MgZr2Cu2 (space group P42/mnm) by DFT-r2SCAN -> local magnetic moment on Cu 0.05 μB
Tl2RhW3O12 (space group C2/m) by DFT-r2SCAN -> local magnetic moment on Rh 0.50 μB
CsRb2UF6 (space group R3) by r2SCAN+U -> local magnetic moment on U 2.46 μB
RhPt2Au (space group R-3m) by DFT-r2SCAN -> local magnetic moment on Rh 1.26 μB, local magnetic moment on Pt 0.39 μB
CeTcPO (space group P4/nmm) by DFT-r2SCAN -> local magnetic moment on Ce 0.59 μB, local magnetic moment on Tc -0.21 μB
EuInCl3 (space group Cmcm) by r2SCAN+rVV10 -> local magnetic moment on Eu 6.84 μB
CrAmOS2 (space group C2/m) by DFT-r2SCAN -> local magnetic moment on Am 5.43 μB, local magnetic moment on O -0.03 μB
CrVTe4 (space group C2/m) by r2SCAN+rVV10 -> local magnetic moment on Cr 2.97 μB, local magnetic moment on V 1.62 μB
K6AmO6 (space group R-3) by DFT-r2SCAN -> local magnetic moment on Am 3.37 μB
NbMn3B2 (space group P6/mmm) by DFT-r2SCAN -> local magnetic moment on Nb -0.33 μB, local magnetic moment on Mn 1.94 μB, local magnetic moment on B -0.13 μB
Na4Ce3MnSe8 (space group R-3m) by r2SCAN+rVV10 -> local magnetic moment on Ce 0.74 μB, local magnetic moment on Mn 4.51 μB
antiperovskite Cr3AsN by DFT-r2SCAN -> local magnetic moment on N -0.04 μB